Simulation summary

compound & case & method & remark & decadic logarithm of the reactive sticking coefficient at 300 °C in the absence of blocking by the layer \\
\hline
reaction Ni(Me-amd)2* → Ni(Me-amd)* + Me-amd* on Al/Ni-terminated NiAl(110) precovered with 5.5 C2H5 per nm² & 1.64 nm² cell, Me-amd: N,N'-dimethylacetamidinate & harmonic transition-state theory on rev-vdW-DF2 & this method missed its lab check on clean surfaces' barriers; the barrier may be far too high, as the path may not begin at the reactant's lowest pose; counts from the reactant's rearranged layer; the top may be too high, as its layer is in a higher form than the reactant's; the search may have missed a lower arrangement of the layer; the barrier may be far too high, as the top wasn't joined to the reactant; getting through the layer probably has a higher barrier; no saddle, as the path falls straight to the products; may be too fast, as any rise to the separated fragments isn't counted & -13.4 \\
the reaction Si2H6* → SiH3SiH2* + H* on Si-terminated NbSi2(10-12) precovered with 3.9 N(CH3)2 per nm² & 1.53 nm² cell & harmonic transition-state theory on rev-vdW-DF2 & this method missed its lab check on clean surfaces' barriers; the layer rearranges into a higher form than its reference, and a lower one may exist & -1.1 \\